DFT results

r2SCAN predicts that Hf2Ni2Sn (space group Cmmm) has a density of states within about 0.2 eV of the Fermi level of 0.521 states/eV per atom.

optB88-vdW predicts that AgSc<sub>4</sub>Zr (space group No. 123) has a density of states within about 0.2 eV of the Fermi level of 1.559 states/eV per atom.

BLYP gives Mg<sub>5</sub>PdGa (space group No. 123) a density of states within about 0.2 eV of the Fermi level of 0.349 states/eV per atom.

LDA gives Ni<sub>2</sub>CuSn (space group No. 194) a density of states within about 0.2 eV of the Fermi level of 0.601 states/eV per atom.

LDA predicts that Sc<sub>2</sub>ZrMg (space group No. 47) (remark: doubtful: the average over energy may be far from the value at the Fermi level itself, and can even change the other way) has a density of states within about 0.2 eV of the Fermi level of 1.477 states/eV per atom.

r2SCAN gives LaAgZn<sub>2</sub> (space group No. 216) a density of states within about 0.2 eV of the Fermi level of 0.426 states/eV per atom, a mean Fermi velocity of 5.136 10⁵ m/s, a Drude plasma energy (mean over directions) of 3.799 eV and a resistivity times mean free path, ρλ (mean over directions) of 19.61 10⁻¹⁶ Ω m².

PBEsol gives Hf4CN3 (space group Cmmm) (on the lattice of Ti4CN3) a density of states within about 0.2 eV of the Fermi level of 0.222 states/eV per atom.

r2SCAN predicts that SrCdZn (space group No. 129) has a density of states within about 0.2 eV of the Fermi level of 0.635 states/eV per atom.

HSE06 predicts that Pt<sub>4</sub>Pd (space group No. 166) has a density of states within about 0.2 eV of the Fermi level of 1.240 states/eV per atom.

PBEsol gives Hf2SnN (space group R-3m) (on the lattice of Ti2SnN) a density of states within about 0.2 eV of the Fermi level of 0.384 states/eV per atom and a mean Fermi velocity of 6.825 10⁵ m/s.

HSE06 predicts that Zr3Ti3Ge2As (space group P-62m) (-1% biaxial strain in the (0001) plane) has a density of states within about 0.2 eV of the Fermi level of 0.196 states/eV per atom, an energy relative to the unstrained cell of 2.895 meV/atom and a mean in-plane stress, positive in tension of -2.750 GPa.

PBEsol+SOC predicts that MoNi4 (space group R-3m) (remark: doubtful) has a density of states within about 0.2 eV of the Fermi level of 1.622 states/eV per atom.

r2SCAN predicts that Au2In (space group Cmcm) (on the lattice of Li2In) has a density of states within about 0.2 eV of the Fermi level of 0.252 states/eV per atom, a Drude plasma energy (mean over directions) of 8.013 eV and a resistivity times mean free path, ρλ (mean over directions) of 10.34 10⁻¹⁶ Ω m².

GAM predicts that Cu<sub>2</sub>GaGe<sub>3</sub> (space group No. 115) has a density of states within about 0.2 eV of the Fermi level of 0.275 states/eV per atom.

PBEsol gives Y3InN (space group Pm-3m) (+1.5% biaxial strain in the (001) plane) a density of states within about 0.2 eV of the Fermi level of 0.393 states/eV per atom, a Drude plasma energy (mean over directions) of 3.096 eV, a Drude plasma energy (in the basal plane) of 3.123 eV, a Drude plasma energy (along c) of 3.041 eV, a resistivity times mean free path, ρλ (mean over directions) of 23.13 10⁻¹⁶ Ω m² and a resistivity times mean free path, ρλ (in the basal plane) of 22.72 10⁻¹⁶ Ω m².

SOGGA gives IrRhIn2 (space group Pmmm) a density of states within about 0.2 eV of the Fermi level of 0.311 states/eV per atom and a mean Fermi velocity of 6.572 10⁵ m/s.

revTPSS gives Co<sub>2</sub>NiAl (space group No. 123) a density of states within about 0.2 eV of the Fermi level of 0.988 states/eV per atom, a mean Fermi velocity of 1.964 10⁵ m/s, a spin polarisation near the Fermi level of -77.08 % and a largest spin moment on one atom of 1.425 μB.

AM05 predicts that Mn<sub>3</sub>Si (trimanganese silicide) (space group No. 221) (in the Mn<sub>3</sub>Ge lattice) has a density of states within about 0.2 eV of the Fermi level of 1.210 states/eV per atom, a mean Fermi velocity of 1.431 10⁵ m/s, a spin polarisation near the Fermi level of -47.87 % and a largest spin moment on one atom of 2.388 μB. In experiments on unstrained Mn3Si (D0_3, Fm-3m), the ordered moment is 1.72 μB (for Mn, 4.2 K, C site).

LDA gives Pd<sub>5</sub>Hg (space group No. 65) a density of states within about 0.2 eV of the Fermi level of 1.193 states/eV per atom.

r2SCAN predicts that ZrIrCu (space group Cmcm) has a density of states within about 0.2 eV of the Fermi level of 0.555 states/eV per atom.

PBEsol gives IrAl<sub>7</sub> (space group No. 65) a density of states within about 0.2 eV of the Fermi level of 0.326 states/eV per atom.

PBEsol+SOC gives Ta<sub>2</sub>IrCo<sub>3</sub> (space group No. 166) a density of states within about 0.2 eV of the Fermi level of 1.342 states/eV per atom, a largest spin moment on one atom of 0.677 μB and a largest orbital moment on one atom, in size of 0.049 μB.

PBEsol gives phi-AgIn<sub>2</sub> (-1% isotropic strain within the (001) plane) a density of states within about 0.2 eV of the Fermi level of 0.378 states/eV per atom and a mean in-plane stress, positive in tension of -1.202 GPa.

PBEsol gives TaTiSi<sub>4</sub> (space group No. 8) a density of states within about 0.2 eV of the Fermi level of 0.417 states/eV per atom, a Drude plasma energy (mean over directions) of 3.890 eV and a resistivity times mean free path, ρλ (mean over directions) of 16.06 10⁻¹⁶ Ω m².

LDA gives HfIrCu (space group No. 63) a density of states within about 0.2 eV of the Fermi level of 0.532 states/eV per atom.

PBEsol predicts that WVRu<sub>6</sub> (space group No. 187) has a density of states within about 0.2 eV of the Fermi level of 1.273 states/eV per atom, a shear modulus (Hill average) of 156.9 GPa, a Young's modulus (Hill average) of 405.1 GPa, an elastic constant C11 of 517.0 GPa, an elastic constant C12 of 223.1 GPa and an elastic constant C13 of 210.7 GPa.

SCAN predicts that PtPdAgZn (space group No. 47) has a density of states within about 0.2 eV of the Fermi level of 0.373 states/eV per atom and a mean Fermi velocity of 7.028 10⁵ m/s.

HSE06 gives Ti<sub>3</sub>TaN<sub>2</sub> (space group No. 44) (remark: doubtful: the average over energy may be far from the value at the Fermi level itself, and can even change the other way) a density of states within about 0.2 eV of the Fermi level of 0.385 states/eV per atom.

LDA+SOC predicts that BaMoF6 (space group R-3) has a density of states within about 0.2 eV of the Fermi level of 0.936 states/eV per atom, a largest spin moment on one atom of 1.648 μB and a largest orbital moment on one atom, in size of 0.338 μB.

HSE03 gives Mn<sub>2</sub>CrSn (space group No. 216) a density of states within about 0.2 eV of the Fermi level of 0.516 states/eV per atom, a spin polarisation near the Fermi level of -51.57 % and a largest spin moment on one atom of 4.538 μB.

rev-vdW-DF2 predicts that Zr<sub>3</sub>Ni (space group No. 123) has a density of states within about 0.2 eV of the Fermi level of 0.788 states/eV per atom and a mean Fermi velocity of 3.439 10⁵ m/s.

r2SCAN predicts that Ti<sub>3</sub>W<sub>2</sub>Zn (space group No. 65) has a density of states within about 0.2 eV of the Fermi level of 0.910 states/eV per atom, a Drude plasma energy (mean over directions) of 4.810 eV and a resistivity times mean free path, ρλ (mean over directions) of 8.589 10⁻¹⁶ Ω m².